DFT results

* NaCl(110) surface, 7.9 Å slab: DFT (PBEsol) surface energy 0.35 J/m² [observed: NaCl (Fm-3m): surface energy = 0.3 J/m² (experimental)]
* PtNi2(10-11) surface (space group P-3m1), 10.7 Å slab: DFT (PBE) (remark: doubtful: it includes the strain energy of another functional's geometry) surface energy 2.37 J/m²
* AlAs(110) surface, 6.1 Å slab: PET-MAD-S 1.6 (machine-learned potential) surface energy 0.89 J/m²
* NiAs-type ZrTe (space group P63/mmc), (11-20) surface, 7.5 Å film: DFT (PBE) surface energy 0.81 J/m²
* InGaAl2P4 (space group Cm), (010) surface, 7.9 Å film: LAK (remark: doubtful: it includes the strain energy of another functional's geometry) surface energy 0.91 J/m²
* W2CSi(11-20) surface (space group P-6m2), 7.4 Å slab: PET-MAD-S 1.6 (machine-learned potential) surface energy 3.10 J/m²
* InGaAsP (space group P3m1), (11-20) surface, 6.2 Å film: r²SCAN+D4 (remark: doubtful: it includes the strain energy of another functional's geometry) surface energy 0.76 J/m²
* rock-salt RbH(110) surface, 12.6 Å slab: revPBE+D3(BJ) surface energy 0.40 J/m²
* TiW (space group P21/m), (001) surface, 10.3 Å film: r2SCAN meta-GGA surface energy 2.49 J/m²
* In3Sn2 (space group C2/m), (110) surface, 9.2 Å film: PET-OMAD-S (machine-learned potential) surface energy 0.42 J/m²
* TiGeSi(001) surface (space group C2/c), 8.6 Å slab: r²SCAN+rVV10 (remark: doubtful: it includes the strain energy of another functional's geometry) surface energy 2.02 J/m²
* HfZr2N3 (space group C2/m), (100) surface, 20.6 Å film: DFT (PBE) surface energy 1.40 J/m²
* Au3CuSn4(100) surface (space group C2/m), 5.4 Å slab: DFT (PBEsol) surface energy 1.00 J/m²
* CuPt-ordered Ga2PAs (space group R3m), (11-20) surface, 5.9 Å film: DFT (PBEsol) surface energy 0.81 J/m²
* ordered Hg0.5Zn0.5Se(11-20) surface (space group R3m), 4.2 Å slab: SevenNet-l3i5 (machine-learned potential) surface energy 0.13 J/m²
* SnGeSeTe(11-20) surface (space group R3m), 10.6 Å slab: DFT (PBE) surface energy 0.27 J/m²
* Au4Ag (space group Immm), (001) surface, 7.4 Å film: EAM (force field) surface energy 1.23 J/m²
* Ta2NbC3(10-10) surface (space group P-3m1), 11.0 Å slab: r2SCAN meta-GGA surface energy 3.43 J/m²
* GaScO3(001) surface (space group C2/m), 11.7 Å slab: DFT-LDA (remark: doubtful: it includes the strain energy of another functional's geometry) surface energy 1.72 J/m²
* Mg3SSeTe(11-20) surface (space group P3m1), 6.4 Å slab: PET-OMat-S (machine-learned potential) surface energy 0.39 J/m²
* β-Si3N4(0001) surface, 5.8 Å slab: PBEsol+D3(BJ) (remark: doubtful: it includes the strain energy of another functional's geometry) surface energy 3.33 J/m² [observed: Si3N4 (phase not stated): mean surface energy = 1.8 J/m² (powder, clean, not oxidised)]
* TiMo2(010) surface (space group P2_1/m), 11.0 Å slab: DFT (PBEsol) surface energy 2.72 J/m²
* wurtzite GaP(10-10) surface, 10.0 Å slab: DFT (PBE) (remark: doubtful: it includes the strain energy of another functional's geometry) surface energy 0.68 J/m² [observed: GaP (F-43m): surface energy = 1.5 J/m² (single crystal, (110) face, indentation bend fracture)]
* Ba2Sn (space group Pnma), (010) surface, 11.1 Å film: PBE+D3(BJ) (remark: doubtful: it includes the strain energy of another functional's geometry) surface energy 0.60 J/m²